DFT results

r2SCAN+rVV10 gives Ti$_{3}$TaNb$_{2}$Mn$_{3}$Ru$_{3}$ (Cmm2, No. 35) (remark: doubtful: it includes the strain energy of another functional's geometry) a ΔE$_{mix}$ vs. P4mm TiNbMnRu and P4mm TiTaMnRu of 0.742 meV per atom.